Calculations on La2H2Cl3I (P3m1) with r2SCAN+D3(BJ) yield a lattice constant a of 4.084 Å and a lattice constant c of 13.56 Å. Calculations on a S substitutional on Cl in LuH2O2Cl (Pnma) (1 out of 8) with HSE06 yield a lattice constant a of 12.83 Å, a lattice constant b of 3.521 Å, a lattice constant c of 6.232 Å, a mean distance from the doped site to its 3 nearest neighbours of 2.517 Å and a change in volume per atom of 0.339 %. With r2SCAN, we obtain for an In substitutional on Mn in orthorhombic MnAl6 (1 out of 4) a lattice constant a of 7.471 Å, a lattice constant b of 6.611 Å, a lattice constant c of 8.917 Å, a mean distance from the doped site to its 10 nearest neighbours of 2.804 Å and a change in volume per atom of 5.272 %. Calculations on a (110)-oriented slab of Cs2TcBr6 (approximately 11 Å thick, indexed in the unit cell of the ordered structure) with PBEsol yield a lattice constant a of 7.415 Å, a lattice constant b of 10.49 Å, a mean distance to the nearest neighbour of 2.747 Å and a height between the outermost atoms of 10.81 Å. With r2SCAN, we obtain for CsMg2Zn2As3 (Pmmm) a lattice constant a of 4.213 Å, a lattice constant b of 4.411 Å and a lattice constant c of 10.79 Å. With r2SCAN+D3(BJ), we obtain for Bi2OS2 (Cmme) a lattice constant a of 5.572 Å, a lattice constant b of 5.587 Å and a lattice constant c of 13.91 Å. Calculations on In4Al3P3As4 (P1) with r2SCAN yield a lattice constant a of 4.124 Å, a lattice constant b of 4.124 Å and a lattice constant c of 23.75 Å. With r2SCAN, we obtain for TaReSi (P31m) a lattice constant a of 6.836 Å and a lattice constant c of 3.276 Å. Calculations on Zr2TaSe6 (R-3) with r2SCAN+D3(BJ) yield a lattice constant a of 6.362 Å, a lattice constant c of 18.59 Å, a density of 6.399 g/cm³, a mean distance to the nearest neighbour of 2.622 Å and a mean distance from Zr to its 6 nearest neighbours of 2.683 Å. Calculations on a Mn substitutional on Co in CoPtNi2Al4 (P4mm) (1 out of 4) with PBEsol yield a lattice constant a of 2.881 Å, a lattice constant c of 11.84 Å, a mean distance from the doped site to its 8 nearest neighbours of 2.448 Å and a change in volume per atom of 0.185 %. Calculations on a N substitutional on Se (site 3 of 4) in 6R-TaSe2 (1 out of 16) with r2SCAN+D3(BJ) yield a lattice constant a of 3.435 Å, a lattice constant c of 38.07 Å, a mean distance from the doped site to its 3 nearest neighbours of 2.020 Å and a change in volume per atom of -1.218 %. With r2SCAN, we obtain for a Ti substitutional on Bi in Ba2AlBiO6 (Fm-3m) (1 out of 4) a lattice constant a of 8.080 Å, a mean distance from the doped site to its 6 nearest neighbours of 2.025 Å and a change in volume per atom of -1.875 %. Calculations on Cd6SeTe5 (C2) with PBEsol yield a lattice constant a of 7.670 Å, a lattice constant b of 4.494 Å and a lattice constant c of 20.31 Å. Calculations on a (110)-oriented slab of Hf2MnRh (thickness ≈ 9 Å) with PBEsol yield a lattice constant a of 4.487 Å, a lattice constant b of 6.346 Å, a mean distance to the nearest neighbour of 2.693 Å and a height between the outermost atoms of 6.811 Å. With r2SCAN, we obtain for Sc3Ga3Al2N8 (P-4) a lattice constant a of 4.615 Å and a lattice constant c of 9.177 Å. With r2SCAN, we obtain for a Si substitutional on As in InAs (1 out of 16) a lattice constant a of 6.102 Å, a mean distance from the doped site to its 4 nearest neighbours of 2.569 Å and a change in volume per atom of -0.237 %.